Compound	Space group	Case	Functional	Remark	Result
Mg3CdZn2O6	Cm, monoclinic	+1.2% (001) biaxial strain	DFT-PBEsol	-	maximum first-shell bond length around magnesium 2.015 Å; lattice strain perpendicular to the (001) planes -1.486 %
YAlO3	R32	on the lattice of ScAlO3	DFT-PBE	-	average nearest-neighbour interatomic distance 1.940 Å; Y-site bond length averaged over the 6 nearest neighbours 2.192 Å
Pb2HfTiO6	P4/mmm	-	DFT-PBEsol	doubtful	me* 0.74 m_e
Sn2WCrS8	-	nanosheet, +3% in-plane biaxial strain	DFT-r2SCAN	doubtful: the average over energy may be far from the value at the Fermi level itself, and can even change the other way	DOS near EF (about ±0.2 eV) 0.367 states/eV per atom